DFT results

compound & space group & case & method & strain perpendicular to the (001) plane [%] \\
\hline
Co2NiSi6 & I4/mmm & +2.4% biaxial strain in the (001) plane & PBE & -2.714 \\
Ta3W2Cr3N4 & P4mm & +2.4% biaxial strain in the (001) plane & PBE & -1.447 \\
alpha-sodium aluminium hydride & - & -3% biaxial strain parallel to (001) & PBE & 2.144 \\
Mn2CsP2 & I4/mmm & -0.8% biaxial strain parallel to (001) & PBEsol & 0.621 \\
MoW3O12 & I4mm & -0.5% biaxial strain parallel to (001) & PBEsol & 0.462 \\
iridium dioxide & P4_2/mnm & -2.25% biaxial strain parallel to (001) & PBEsol & 1.466 \\
InPS2Te2 & C2 & -2% biaxial strain parallel to (001) & PBE+D3(BJ) & 1.813 \\
Cu2ZnGeTe4 & I-42m & +1.6% biaxial strain in the (001) plane & LDA & -1.962 \\
AlGa3As4 & P-4m2 & +1% biaxial strain parallel to (001) & PBEsol & -0.970 \\
MnFePt3Ni3 & P-4m2 & -1.5% biaxial strain in the (001) plane & PBE & 1.644 \\
CdGeS2 & I4/mcm & +2.4% biaxial strain in the (001) plane & rev-vdW-DF2 & -0.216 \\
Hf2SrBaO6 & P4/mmm & -0.8% biaxial strain parallel to (001) & PBE & 0.389 \\
Ni6MgAlC2 & P4/mmm & -1.5% biaxial strain in the (001) plane & PBE & 1.085 \\
Fe2SeTe & P4mm & -3.6% biaxial strain parallel to (001) & rev-vdW-DF2 & 4.070 \\
PZT 50/50 & I4/m & +2.4% biaxial strain parallel to (001) & PBEsol & -1.677 \\
Sr2TiNbO6 & P4/mmm & -2% biaxial strain in the (001) plane & PBE & 1.205 \\